With RPBE, we obtain for an ordered alloy with In on 1 of 16 W sites in W (Im-3m) (neutral W15In cell of symmetry Pm-3m, in tension along [100], other stresses relaxed) (remark: not checked against measurements; earlier instabilities weren't tested) an ideal tensile strength σ_ideal at the first Cauchy stress maximum of 20.4 GPa, an engineering tensile strain at peak stress of 16.4 % and a solute-induced relative change in the host's ideal strength in tension of -25.6 %.

With RPBE, we obtain for GaSb (F-43m) (in tension along [100], other stresses relaxed) (remark: the same calculation in r2SCAN missed its lab check) an ideal tensile strength σ_ideal at the first Cauchy stress maximum of 10.1 GPa.

With DFT (r2SCAN), we obtain for an ordered alloy with Sc on 1 of 8 Ti sites in TiN (titanium mononitride) (Fm3̄m) (neutral Ti7ScN8 cell of symmetry Fm-3m, in tension along [100], other stresses relaxed) (remark: not checked against measurements; earlier instabilities weren't tested; the pure host has one before its peak) an ideal tensile strength σ_ideal at the first Cauchy stress maximum of 33.1 GPa, an engineering tensile strain at peak stress of 15 % and a solute-induced relative change in the host's ideal strength in tension of -2.7 %.

Calculations on Al₃Sc (scandium trialuminide) (Pm3̄m) (L12 structure, hydrostatic tension of 2 GPa held constant, [111] uniaxial tension, other stresses relaxed, stress and strain zeroed at the hydrostatic state) with RPBE (remark: not checked against measurements) yield an ideal tensile strength σ_ideal at the first Cauchy stress maximum of 11.5 GPa and an engineering tensile strain at peak stress of 20 %.

Calculations on ZrN (zirconium mononitride) (Fm3̄m) (pulled along [100] under a steady isostatic pressure of 4 GPa, otherwise free to deform, stress and strain zeroed after pressurization) with DFT (r2SCAN) (remark: not checked against measurements; in r2SCAN an instability sets in before the peak) yield an ideal tensile strength σ_ideal at the first Cauchy stress maximum of 33.1 GPa and an engineering tensile strain at peak stress of 12.5 %.

With DFT (r2SCAN), we obtain for NbAl₃ (niobium trialuminide) (I4/mmm) (D0₂₂, ideal tension in [001], relaxed transverse and shear stresses) (remark: this method missed its lab check; in r2SCAN an instability sets in before the peak) an ideal tensile strength σ_ideal at the first Cauchy stress maximum of 32.7 GPa and an ideal strength to Young's modulus ratio of 0.117.

With DFT (r2SCAN), we obtain for CoSi (cobalt monosilicide) (P2₁3) (B20 structure, tensile strain along [100] with all other stress components zero) (remark: this method missed its lab check) an ideal tensile strength σ_ideal at the first Cauchy stress maximum of 24.7 GPa and an ideal strength to Young's modulus ratio of 0.075.

With r²SCAN+rVV10, we obtain for Sb2Te3 (R-3m) (tetradymite structure, in tension along [0001], other stresses relaxed) (remark: this method missed its lab check) an ideal tensile strength σ_ideal at the first Cauchy stress maximum of 1.26 GPa and an ideal strength to Young's modulus ratio of 0.050.

With RPBE, we obtain for an ordered alloy with Ge on 1 of 8 Ga sites in GaN (gallium(III) nitride) (P6₃mc) (wurtzite-type, uncharged Ga₇GeN₈ cell in space group P3m1, [0001] tensile loading with all other stresses relaxed to zero) (remark: not checked against measurements; earlier instabilities weren't tested) an ideal tensile strength σ_ideal at the first Cauchy stress maximum of 20.7 GPa, an engineering tensile strain at peak stress of 12.5 % and a solute-induced relative change in the host's ideal strength in tension of -20.7 %.

With HSE06 on r²SCAN geometries, we obtain for an ordered alloy with B on 1 of 8 In sites in InP (indium(III) phosphide) (F4̄3m) (electrically neutral F4̄3m cell of In₇BP₈, tensile test along [111], fully relaxed apart from the imposed strain) (remark: not checked against measurements; a rough estimate, from a coarse k-mesh; the structure may change to another form before the highest stress; earlier instabilities weren't tested) a theoretical tensile strength (estimated at the strain of the r2SCAN stress peak) of 10.8 GPa.

Calculations on BN (boron nitride) (P6₃mc) (wurtzite-type, stretched along [0001] with transverse and shear stresses relaxed to zero) with HSE06 on r²SCAN geometries (remark: the same calculation in r2SCAN missed its lab check) yield a theoretical tensile strength (estimated at the strain of the r2SCAN stress peak) of 62.5 GPa.

With DFT (r2SCAN), we obtain for the clean Σ9 (221)[11̄0] symmetric tilt boundary of fcc Cu (tension normal to the boundary at 0 K, lateral lattice fixed, 80-site bicrystal, minimum width 5.1 Å, boundary spacing 12 Å, 450 eV cutoff) (remark: not checked against measurements; usually a few % past an instability) a peak normal stress σ_max in an ab initio tensile test of 15.4 GPa.